[PBEsol ΔSCF on r2SCAN+rVV10 geometries] clean Rh(111) surface, C atom (bonded to 3 H and Al, and to Rh of the surface) of intact adsorbed AlMe2(OiPr), 1.01 nm⁻² coverage (remark: its lab check passed, but had no case like this; partly dissociated, with a bond stretched by over 18%; at best metastable, as a reacted form is lower): C 1s core-electron binding energy (CEBE) from E_F on a scale anchored to one measured line = 283.67 eV
[r²SCAN] hcp Ru(11-20) with 16.3 O atoms per nm², deposited at random and annealed, mean of 2 samples, 80 Å² surface cell (remark: not checked against measurements): k∥-conserving fraction of electron reflection = 0.47, interband reflection probability of electrons = 0.58
[PBE0-D4//rev-vdW-DF2] gaseous Cu2(C10H21N2)2 in the saturated vapor over solid Cu2(C10H21N2)2 (C10H21N2 has SMILES CCC(C)N=C(C)[N-]C(C)CC), molecular crystal, space group C2/c, 2 formula units per primitive cell, an ordered model of a disordered crystal (remark: the same calculation in rev-vdW-DF2 missed its lab check on differences between like compounds; melting and decomposition are ignored; this method overstates metal-organics' vapor pressures, on average over tenfold; the crystal's structure is less sure, from a coarse mesh; a very soft mode may overstate the entropy and pressure): amount fraction at the temperature at which the equilibrium vapour pressure is 1 Torr = 1
[PBE0-D3(BJ)//ωB97X-D3(BJ)] dissociative electron attachment to gas-phase P(O)H2 yielding H⁻ and P(O)H (remark: not checked against measurements): thermochemical onset at 0 K = 1.63 eV
[r2SCAN ΔSCF on r2SCAN+rVV10 geometries] hydroxylated (0001) surface of wurtzite ZnO with 5.6 bridging OH groups per nm², C atom (in C5H7O2; bonded to 3 H and C; one of 2 alike) of reacted acetylacetone (enol) (split into C5H7O2 (on Zn) and H (on O)), 0.92 nm⁻² coverage (remark: the slab has an unscreened polarization field; the slab's own field lowers the top's lines by roughly 0.2 eV against the substrate's; other products may be lower): C 1s binding energy (referenced to the vacuum level of the adsorbate-free surface, calibrated to one measured line) = 288.97 eV
[r2SCAN+rVV10] Al-substituted m-phase ZrO2 (P21/c) with an Al cation fraction of 6.25% and a compensating O-vacancy fraction of 1.56%, in-plane cell vectors of the polar phase's (111) plane scaled by +2% biaxial strain, own orientation of lowest energy, one special quasi-random Zr30Al2O63 cell (remark: not checked against measurements): mean static dielectric constant at fixed strain = 22.7, strain-clamped static relative permittivity normal to the film, long axis at about 55° and twofold axis at about 55° to the normal, which lies in the obtuse angle = 21.0, mean high-frequency relative permittivity = 4.92, smallest principal static relative permittivity, strain-clamped = 18.5, ε_2^S (static, ε_1^S ≤ ε_2^S ≤ ε_3^S, principal values) = 22.1, maximum principal static dielectric constant, strain-clamped = 27.5
[r²SCAN] monoclinic ZrO2 (P21/c), interstitial H next to interstitial O, charge -1, atom: O with 3 Zr at 2.09 to 2.14 Å and 3 O at 2.32 to 2.63 Å, 2.3 Å from the defect: ground-state Bader charge of O = -1.28 e, Bader charge difference Δq of O (defective minus pristine crystal) = 0.02 e
[ωB97X-D3(BJ)] TS of the protolysis WCl5(g) + (CH3)3CNH2(g) → W((CH3)3CNH)Cl4(g) + HCl(g), on the doublet potential energy surface: imaginary frequency magnitude = 511 1/cm, sum of Hirshfeld charges on the atoms of the first reactant = -0.10 e, α minus β electron population on the first reactant's atoms = 0.99
[HSE06] ZrO2 (polar orthorhombic, No. 29) doped with Al on 3.12% of cation sites and F on 1.56% of anion sites, fully relaxed, single Zr31AlO63F SQS: mean static dielectric constant at fixed strain = 24.7, κ along the long axis a (static, fixed strain) = 20.4, static dielectric constant along b at fixed strain = 26.5, static dielectric constant along the polar c axis at fixed strain = 27.0
[LAK with a full core hole on r2SCAN geometries] amorphous In-Ga-Zn-O (In:Ga:Zn = 4:1:1), O atom (neighbours Zn at 2.08 Å (which has 4 O), In at 2.09 Å (6 O), In at 2.11 Å (5 O), In at 2.21 Å (6 O)), quenched, defect-free, sample ID 3, 1 eV broadening applied, energy calibrant: measured ZnO peak (remark: such values missed their lab check; a learned potential made the glass): X-ray absorption onset E_onset at the O K edge (0.25 Mb criterion) = 531.89 eV, center of gravity of the O K-edge absorption from 528 to 548 eV = 538.40 eV, energy position of peak 1 of 3 in the O K-edge X-ray absorption near-edge structure = 533.4 eV, photon energy of O K-edge absorption peak 2 of 3 = 536.8 eV, E_peak (O K-edge absorption, peak 3 of 3) = 539.4 eV
[HSE06] 4H-SiC (P6_3mc, No. 186), P dopant on a Si site adjacent to a H interstitial (P_Si–H_i), 4H polytype, charge +1, spin 1/2, on the hexagonal site of Si, about C3v symmetry, nucleus: C with 1 P at 1.77 Å and 3 Si at 1.92 to 1.93 Å, 1.77 Å from the atom with the most spin, mean of 3 alike (remark: this charge is never the stable one): smallest-magnitude principal component of the carbon-13 HFC tensor = 9.31 MHz, principal ¹³C hyperfine coupling constant of intermediate magnitude = 9.71 MHz, largest-magnitude principal value of the ¹³C hyperfine tensor = 24.4 MHz, core spin-polarisation contribution to the ¹³C Fermi contact term = -3.04 MHz
[r²SCAN] wurtzite AlN with Y on 16.7% of the cation sites, (0001) film at +3% biaxial strain, one quasi-random Al40Y8N48 cell (remark: the same calculation in r2SCAN+rVV10 missed its lab check): ε_∞ perpendicular to c = 4.76, ε_zz^∞ (z ∥ c) = 4.87
[RPBE] lone Mg ad-atom on Ni(111) (remark: the same calculation in r2SCAN+rVV10 missed its lab check on barriers): ΔE_hop, easy direction = 0.033 eV
[PBEsol] otherwise H-covered Si(001)-2×1, band of the antisymmetric deformation of GeH3 bonded to Ge (mixed with the antisymmetric deformation of GeH3 bonded to Si; 3 modes per cell) at the reacting site after the step Ge2H6(g) → GeH3* + GeH3* (at neighbouring atoms of two dimers in one row (bare Si and bare Ge)), 2.4 nm² cell (remark: not checked against measurements; the product may have lower forms; rough, from few k-points): I_IR per cell (in-plane, x + y) = 130 km/mol
[r2SCAN+rVV10] clean W(110) surface, reaction Hacac → C5H7O2* + H* (by C-H scission; Hacac = acetylacetone (enol)), 1.13 nm² of surface per supercell (remark: not checked against measurements): ΔE, separated reactants → adsorbed products, annealed surface = -3.79 eV
[CCSD(T)//ωB97X-D3(BJ)] reaction CHF2Cl(g) + e⁻ → CF2Cl⁺(g) + H⁻(g) + e⁻ (remark: not checked against measurements): thermochemical onset at 0 K = 12.11 eV
[r2SCAN+rVV10] a free-standing (011) film of 8 cation layers cut from polar orthorhombic (Pca21) HfO2, polar axis c, at -1.5% biaxial strain, with 1 × (OH⁻ added on the positive face and H⁺ added on the negative face) per 36 Å² cell (remark: not checked against measurements): tension-positive in-plane stress of the strain-matched bulk in the direction of the 5.15 Å cell edge = -7.04 GPa, in-plane stress perpendicular to the 5.15 Å cell edge in the bulk crystal at the same strain (tensile positive) = -5.90 GPa, magnitude of the in-plane shearing stress parallel to the cell's 5.15 Å side in a bulk crystal under identical strain = 0.01 GPa, surface stress f along the 5.15 Å cell axis (f > 0 for tension) = -0.07 N/m, surface stress component perpendicular to the 5.15 Å axis (positive in tension) = 4.49 N/m, unsigned shear surface stress along the cell's 5.15 Å side = 0.10 N/m
[r²SCAN] a-InGaZnO4 model prepared by cooling at 270 K/ps, O atom (bonded to 1 In, 1 Ga and 2 Zn; to 1 In, 1 Ga and 1 Zn without the defect; 3.40 Å from the defect) at interstitial H (charge +1; as a hydroxyl; nearest metals In at 2.7 Å, Zn at 2.8 Å, In at 2.8 Å, In at 3.1 Å and In at 3.1 Å) (remark: such values missed their lab check; a learned potential made the glass; includes a lasting rearrangement of the glass): ¹⁷O quadrupolar coupling constant C_Q = 3.37 MHz, quadrupolar asymmetry parameter η_Q = 0.28
[LAK] interstitial B in a stack of orthorhombic Hf0.5Zr0.5O2 between TiN(111) electrodes with 5.6 more O per nm², 1.6 Å from the electrode's outer plane at interface 1, 6.3×10¹³ per cm² (remark: one site in one model; the defect moves or rebonds away from this site; not checked against measurements): formation energy at the electrode's Fermi level (against α-rhombohedral B) = 1.27 eV
[r²SCAN] amorphous In-Ga-Zn oxide (In:Ga:Zn = 1:3:6), Zn atom (with a share of the trapped electrons; neighbours O at 1.95, 1.96 and 2.37 Å; nearest metal Zn at 2.58 Å; 3.72 Å from the defect) at an O vacancy holding one H (charge -1; as H on metal; the missing O was bonded to 2 Ga and 2 Zn; nearest metals Ga at 1.8 Å, Ga at 2.2 Å, Zn at 2.4 Å, Zn at 2.6 Å and Zn at 2.9 Å) (remark: not checked against measurements; a learned potential made the glass; metals trap two of the electrons, and in HSE06 such forms are almost never as stable as charge +1; without the cell's charged background, about 0.2 eV higher per unit of positive charge; with the core hole its sign may differ): initial-state ΔBE(Zn 1s) vs. the Zn mean in the defect-free film = 0.79 eV, Zn 1s binding energy shift in the initial-state approximation, relative to the same atom without the defect = 0.66 eV
[r²SCAN] wurtzite AlN doped with 41.7% In on the cation sites, fully relaxed, single Al28In20N48 SQS (remark: not checked against measurements): cell length a = 3.283 Å, unit-cell dimension along the c axis = 5.298 Å
[ωB97M-V/SMD//B3LYP-D4] aqueous-phase scission of the silicon–oxygen bond in Si(OH)F2-OSiH3 (a molecular model for SiO2) by the HF2⁻ ion, microsolvated by 4 extra waters, 1 mol/L etchant, associative route (remark: this method missed its lab check; the change with temperature is unreliable): ΔG‡(80 °C, largest rise from reactants or any earlier minimum, incl. off-path) = 36.3 kJ mol⁻¹, log₁₀(k_TST/s⁻¹) per bond (80 °C, [etchant] = 1 M) = 7.5
[DD-PBE0] a-In-Ga-Zn-O (In:Ga:Zn = 1:2:1) containing an H_i defect, mean over sites, E_F = E_c, versus ½H2 (remark: a learned potential made the glass; not checked against measurements; some of its traps are shallow in r2SCAN, and may ionise in a larger cell): E^f (q = -1) = 0.09 eV
[collision-limit rate theory on CCSD(T)//ωB97X-D3(BJ)] homogeneous gas reaction in which Al(CH3)2Cl and Zn(C2H5)2 swap ligands to yield Al(C2H5)(CH3)2 and Zn(C2H5)Cl (remark: not checked against measurements; no saddle was found, and the real rate may be far lower): common logarithm of an upper bound on the second-order rate coefficient in cm³ molecule⁻¹ s⁻¹ at 100 °C in the infinite-pressure limit = -11.9, common logarithm of an upper bound on the second-order rate coefficient in cm³ molecule⁻¹ s⁻¹ at 200 °C in the infinite-pressure limit = -11.3, common logarithm of an upper bound on the second-order rate coefficient in cm³ molecule⁻¹ s⁻¹ at 300 °C in the infinite-pressure limit = -11.0, common logarithm of an upper bound on the second-order rate coefficient in cm³ molecule⁻¹ s⁻¹ at 400 °C in the infinite-pressure limit = -10.7